Calculated properties

| formula | functional | remark | formation energy of the Ru vacancy [eV] | formation energy of the Ru self-interstitial [eV] |
|---|---|---|---|---|
| Ru self-diffusion along the (10-12)[1-210] symmetric tilt grain boundary in hcp Ru | r²SCAN | this method missed its lab check | 1.60 | 3.97 |